formula	system	method	remark	principal ¹³⁹La hyperfine value (smallest in size) [MHz]	principal ¹³⁹La hyperfine value (middle in size) [MHz]	principal ¹³⁹La hyperfine value (largest in size) [MHz]
hexagonal La2O3	N-vacancy pair (N_{O}–V_{La}), charge +1, spin 1/2, on the O site with 4 La at a mean 2.39 Å, about C1 symmetry, nucleus: La with 7 O at 2.30 to 2.78 Å, 3.73 Å from the atom with the most spin	HSE06	the isotropic part lacks core polarization	16.4	16.8	23.9